Simulation summary

PBEsol+D3 run on GaBN2 in P-4m2 (remark: doubtful: the cell and its end members may not have kept one structure) finished: ΔH_mix relative to GaN (F-43m) and BN (F-43m) = 352.9 meV atom⁻¹